## rock-salt ScS, compare: structure
LDA against the same structure relaxed again results
E − E_ref (LDA, ref: lower-energy structure in the trial report): 19 meV atom⁻¹